formula, symmetry, system, theory, remark, configurational energy (Cc ordering taken as zero) [meV atom⁻¹]
monoclinic yttrium gallium aluminum nitride YGaAlN₃, P2₁, -, DFT (PBE), doubtful: it includes the strain energy of another functional's geometry, -0.435
ScInAlN3, P21, -, HSEsol, doubtful: it includes the strain energy of another functional's geometry, 0.357
MgZn3O4, Pc, -, hybrid DFT (HSE06), doubtful: it includes the strain energy of another functional's geometry, -0.168
monoclinic Ge₃Si₂Sn, Cm, atomic ordering with Imm2 symmetry, DFT (PBE), -, 2.840